DFT (PBEsol) gives strontium hafnium zirconium phosphide (Sr$_{2}$HfZrP$_{4}$) (space group P$\bar{1}$, #2) an energy relative to the P2/m ordering with 46% unlike pairs of 154.0 meV/atom.
HSEsol gives Y4SnPTe2 (space group Cmmm) (P2/m order with 62% unlike pairs) (remark: doubtful: it includes the strain energy of another functional's geometry) an energy relative to the P2/m ordering with 46% unlike pairs of 53.54 meV/atom.